{"compound": "HgY3Se2", "space_group": "Immm", "method": "Ziman's formula (on r2SCAN's electron-phonon coupling, with PBEsol's spin-orbit correction)", "relative increase in electron-phonon resistivity with temperature at 300 K in r²SCAN (spin-orbit correction included, if any) [% per K]": 0.350}
{"compound": "Cu2Th3Ge4", "space_group": "C2/m", "method": "Ziman's formula (on r2SCAN's electron-phonon coupling, with PBEsol's spin-orbit correction)", "relative increase in electron-phonon resistivity with temperature at 300 K in r²SCAN (spin-orbit correction included, if any) [% per K]": 0.350}
{"compound": "SrHgAl", "space_group": "Imm2", "method": "Ziman's formula (on r2SCAN's electron-phonon coupling, with PBEsol's spin-orbit correction)", "relative increase in electron-phonon resistivity with temperature at 300 K in r²SCAN (spin-orbit correction included, if any) [% per K]": 0.355}
{"compound": "PbZr4C3", "space_group": "R-3m", "method": "Ziman's formula (on r2SCAN's electron-phonon coupling, with PBEsol's spin-orbit correction)", "relative increase in electron-phonon resistivity with temperature at 300 K in r²SCAN (spin-orbit correction included, if any) [% per K]": 0.425}